First-principles data

r2SCAN+rVV10 shifted to the HSE06 gap run on Ag4TiTe4 (I-42m) finished: refractive index in the long-wavelength limit = 3.06, electronic part of the relative permittivity (εel) = 9.36, index of refraction at 589 nm = 4.36, optical anisotropy Δn in the long-wavelength limit = 0.021, birefringence at 589 nm = 0.144, direct absorption onset at α = 1 μm⁻¹ = 1.94 eV
r2SCAN shifted to the HSE06 gap + SOC run on Na2BiAuCl6 (P1) finished: refractive index in the long-wavelength limit = 1.93, electronic part of the relative permittivity (εel) = 3.71, index of refraction at 589 nm = 2.00, optical anisotropy Δn in the long-wavelength limit = 0.110, birefringence at 589 nm = 0.124, Abbe number Vd = 15
r2SCAN shifted to the HSE06 gap run on K₄O₄Pb (P1̄) finished: refractive index in the long-wavelength limit = 1.75, electronic part of the relative permittivity (εel) = 3.05, index of refraction at 589 nm = 1.81, optical anisotropy Δn in the long-wavelength limit = 0.049, birefringence at 589 nm = 0.055, Abbe number Vd = 13
r2SCAN+rVV10 shifted to the HSE06 gap run on AgBr₆Na₂Tl (R3) finished: refractive index in the long-wavelength limit = 2.25, electronic part of the relative permittivity (εel) = 5.07, index of refraction at 589 nm = 3.01, optical anisotropy Δn in the long-wavelength limit = 0.060, birefringence at 589 nm = 0.374, direct absorption onset at α = 1 μm⁻¹ = 1.56 eV
r2SCAN+U shifted to the HSE06 gap run on FMnO (P4₁2₁2) finished: refractive index in the long-wavelength limit = 2.16, electronic part of the relative permittivity (εel) = 4.68, index of refraction at 589 nm = 2.42, optical anisotropy Δn in the long-wavelength limit = 0.091, birefringence at 589 nm = 0.057, direct absorption onset at α = 1 μm⁻¹ = 2.34 eV
r2SCAN+U shifted to the HSE06 gap run on Mo₂O₄Zn (P1̄) finished: refractive index in the long-wavelength limit = 2.79, electronic part of the relative permittivity (εel) = 7.76, index of refraction at 589 nm = 1.85, optical anisotropy Δn in the long-wavelength limit = 0.705, birefringence at 589 nm = 0.519, direct absorption onset at α = 1 μm⁻¹ = 1.12 eV
r2SCAN shifted to the HSE06 gap run on Cs₂FHO (P2₁/m) finished: refractive index in the long-wavelength limit = 1.56, electronic part of the relative permittivity (εel) = 2.43, index of refraction at 589 nm = 1.57, optical anisotropy Δn in the long-wavelength limit = 0.008, birefringence at 589 nm = 0.007, Abbe number Vd = 58
r2SCAN+rVV10 shifted to the HSE06 gap run on Ag₂LiSe₄V (I4̄2m) finished: refractive index in the long-wavelength limit = 3.10, electronic part of the relative permittivity (εel) = 9.59, index of refraction at 589 nm = 3.90, optical anisotropy Δn in the long-wavelength limit = 0.223, birefringence at 589 nm = 0.620, direct absorption onset at α = 1 μm⁻¹ = 1.36 eV